DFT results

With GGA-PBE, we obtain for the (110) surface of chalcopyrite CuInSe2 (d_slab = 6.2 Å) a calculated smallest direct gap of 0.934 eV. When bulk CuInSe2 (chalcopyrite, I-42d) is measured, the band gap is 1.04 eV (300 K).
With HSEsol, we obtain for 4H-ZnS (P63mc) a calculated smallest direct gap of 3.153 eV. When ZnS (P63mc) is measured, the band gap is 3.85 eV (4H).
Calculations on the (110) surface of InGa2P3 (Cmc21) (11.7 Å film) with HSE06@PBE yield a calculated smallest direct gap of 2.301 eV.
With HSE06+D3(BJ), we obtain for the (11-20) surface of SrCaO2 (P-6m2) (d_slab = 3.4 Å) a calculated smallest direct gap of 1.553 eV.